{"compound": "Zn₅SSe₃Te", "space_group": "Cm, #8", "system": "neutral Teᵢ, 30-atom cell, from the pure elements", "method": "r2SCAN+SOC", "remark": "doubtful: it includes the strain energy of another functional's geometry", "E_f [eV]": 2.95}
{"compound": "MgZn6Ga2", "space_group": "Immm", "system": "(010) surface, 14.9 Å film", "method": "BEEF-vdW", "remark": "doubtful: it includes the strain energy of another functional's geometry", "surface energy [J m-2]": 0.65}
{"compound": "PtRhScY", "space_group": "P4mm, #99", "system": "neutral Pt_Rh, 32-atom cell, from the pure elements", "method": "PET-OMat-S (machine-learned potential)", "E_f [eV]": -0.60}
{"compound": "Mg₂SeI₂", "space_group": "R3̄m, #166", "system": "sheet, 3 layers", "method": "rMS-RPBEl", "me* [m_0]": 0.31}
{"compound": "W₃TaS₇Te", "space_group": "P1, #1", "system": "I_S (site 3 of 7), 1 in 14", "method": "r2SCAN+rVV10", "remark": "doubtful: it includes the strain energy of another functional's geometry", "energy of substitution [eV]": 0.87}
{"compound": "InZr₇", "space_group": "Fm3̄m, #225", "system": "neutral v_Zr (next to 12 Zr), 32-atom cell", "method": "r2SCAN meta-GGA", "average outward relaxation of the first-neighbor shell around the defect [angstrom]": 0.028, "maximum displacement of a host atom from its unrelaxed position [angstrom]": 0.028}
{"compound": "vacancy-ordered double perovskite ZrRb₂Cl₆", "system": "neutral Clᵢ, 36-atom cell", "method": "DFT-LDA", "computed widest DOS gap near the Fermi level EF [eV]": 2.218, "computed electronic gap between occupied and empty levels [eV]": 0.406}
{"compound": "defect stannite Ga₂ZnSe₄", "system": "neutral v_Ga, 35-atom cell", "method": "PBE0-1/3", "computed electronic gap between occupied and empty levels [eV]": 1.268, "net spin magnetization integrated over the cell [μ_B]": 3, "maximum spin magnetic moment on a single atom [μ_B]": 0.432}
{"compound": "AgAu₂Pd₅", "space_group": "Pbam, #55", "method": "HSE06 hybrid DFT", "N(E) within ~0.4 eV of EF [states/eV per atom]": 0.575}
{"compound": "Mo₂NbTaC₂", "space_group": "P3m1, #156", "system": "Sc_Ta, 1 in 4", "method": "TM", "remark": "doubtful: it includes the strain energy of another functional's geometry", "energy of substitution [eV]": 0.18}
{"compound": "double perovskite Sr2AlTaO6", "space_group": "Fm-3m", "system": "In substituting for Sr, 12.5% In", "method": "r2SCAN meta-GGA", "net spin magnetization integrated over the cell [μ_B]": 1, "maximum spin magnetic moment on a single atom [μ_B]": 0.474}
{"compound": "(112̄0) Ge₃Si₂C surface", "space_group": "P3m1, #156", "system": "7.3 Å film", "method": "HSE06 hybrid DFT", "VBM depth below vacuum [eV]": 4.81}
{"compound": "MnPt2Se6", "system": "sheet", "method": "r2SCAN+rVV10", "maximum spin magnetic moment on a single atom [μ_B]": 3.348}
{"compound": "CsTe", "space_group": "Pbam, #55", "system": "Ba_Cs, 25% Ba", "method": "r2SCAN+SOC", "computed electronic gap between occupied and empty levels [eV]": 0.356}
{"compound": "(010) YLuO₄ surface", "space_group": "Cm, #8", "system": "9.1 Å film", "method": "HSEsol+SOC", "VBM depth below vacuum [eV]": 4.98}
{"compound": "KBrF6", "space_group": "R-3m", "system": "(11-20) surface, 7.7 Å film", "method": "optPBE-vdW", "remark": "doubtful: it includes the strain energy of another functional's geometry", "surface energy [J m-2]": 0.22}